| formula | symmetry | case | theory | remark | strain along the (0001) plane normal [%] |
|---|---|---|---|---|---|
| ordered Ge0.9Si0.1 | R3m, #160 | -1% biaxial strain in the (0001) plane | PBEsol | - | 0.365 |
| ZnTe | P6422 | +1.5% biaxial strain in the (0001) plane | PBEsol | - | -1.289 |
| ordered KCl0.5Br0.5 | R-3m, #166 | +1.6% biaxial strain in the (0001) plane | PBE | - | -1.550 |
| TaMoSe2Te2 | P3m1, #156 | +2.4% biaxial strain in the (0001) plane | rev-vdW-DF2 | - | -1.088 |
| TiMoN2 | P-6, #174 | +1.6% biaxial strain in the (0001) plane | r²SCAN | - | -0.764 |
| VSnS2Se2 | P3m1, #156 | -1.6% biaxial strain in the (0001) plane | r2SCAN+D3(BJ) | - | 1.120 |
| Cd3Hg3Be5ZnS12 | P31m | -3% biaxial strain in the (0001) plane | r²SCAN | - | 1.732 |
| ZrCuPb | P6_3/mmc, #194 | +2.4% biaxial strain in the (0001) plane | PBE | - | -2.103 |
| ordered Zr0.5Ti0.5NbN2 | R3m, #160 | +2% biaxial strain in the (0001) plane | r²SCAN | - | -1.757 |
| CaHfAs2 | R-3m, #166 | +0.5% biaxial strain in the (0001) plane | PBEsol | - | -0.428 |
| ordered Cd0.5Zn0.5O | P3m1, #156 | -0.5% biaxial strain in the (0001) plane | PBEsol | - | 0.488 |
| rhombohedral BTO | R3m, #160 | -2.4% biaxial strain in the (0001) plane | PBE | - | 0.768 |
| ScGa2AlO6 | R3 | -2% biaxial strain in the (0001) plane | PBEsol | - | 1.574 |
| wurtzite beryllium telluride | - | +0.75% biaxial strain in the (0001) plane | PBE | - | -0.231 |
| cadmoselite (cadmium selenide) | - | +2.4% biaxial strain in the (0001) plane | PBE | - | -1.988 |
| ordered LiTa0.5Nb0.5O3 | R-3, #148 | +3% biaxial strain in the (0001) plane | PBE | - | -1.996 |
| AuCuSn2 | R-3, #148 | +1% biaxial strain in the (0001) plane | LDA | - | -0.774 |
| Ga4TeSe2S | P3m1 | +3% biaxial strain in the (0001) plane | PBE+D3(BJ) | - | -2.262 |
| ilmenite CoMnO3 | - | -1.6% biaxial strain in the (0001) plane | PBEsol | not the ground state | 1.528 |
| ordered Cs0.5K0.5Cl | R-3m, #166 | +0.5% biaxial strain in the (0001) plane | PBEsol | - | -0.548 |
| lithium niobate-type zinc metagermanate | - | +2% biaxial strain in the (0001) plane | PBEsol | - | -1.478 |
| beta-silicon nitride | P6_3/m, #176 | -1% biaxial strain in the (0001) plane | PBEsol | - | 0.450 |
| TaV4WC6 | P-6 | -1.6% biaxial strain in the (0001) plane | r²SCAN | - | 0.734 |
| Ga7N2P5 | R3m, #160 | +1% biaxial strain in the (0001) plane | PBEsol | - | -0.462 |
| lithium bismuthate | R-3c, #167 | -2% biaxial strain in the (0001) plane | PBE | - | 1.823 |
| NbWS4 | P-6m2, #187 | +0.5% biaxial strain in the (0001) plane | PBE+D3(BJ) | - | -0.098 |
| Sr2TlAsI2 | P-6m2, #187 | +1.5% biaxial strain in the (0001) plane | PBE | - | -0.837 |
| Ti3Pb | P6_3/mmc, #194 | +3.6% biaxial strain in the (0001) plane | r²SCAN | - | -2.530 |
| ordered Ta0.375Nb0.625N | P3m1, #156 | -3% biaxial strain in the (0001) plane | r²SCAN | - | 1.137 |
| ordered CdS0.5Se0.5 | P3m1, #156 | -3.6% biaxial strain in the (0001) plane | PBE | - | 3.079 |
| PtTe | R-3m, #166 | +1.5% biaxial strain in the (0001) plane | rev-vdW-DF2 | - | -1.971 |
| tetradymite-type Sb2SeTe2 | R-3m, #166 | +1.6% biaxial strain in the (0001) plane | PBE+D3(BJ) | - | -1.722 |